First-principles data

When MoV (Pm-3m) is calculated with hybrid DFT (HSE06) (remark: doubtful: it includes the strain energy of another functional's geometry), the mixing enthalpy (reference states: Mo and V, both in space group Im-3m) is -148.1 meV/atom.